DFT results

Calculations on BaSrAl4S4Se4 (space group C222) with r²SCAN (remark: doubtful) yield a me* of 0.69 m_0.
With PET-MAD-S 1.6 (machine-learned potential), we obtain for Ga2AlBAs4 (space group R3m) a bulk modulus B of 76 GPa.
Calculations on ZrNb2CN2 (space group I4mm) with r²SCAN yield a bulk resistivity × MFP, c direction of 110.9 10⁻¹⁶ Ω m².
Calculations on Sr2PtAl (space group R3m) with PET-OMat-S (machine-learned potential) yield a lowest zone-centre optic mode frequency (negative when imaginary) of 65.54 cm⁻¹.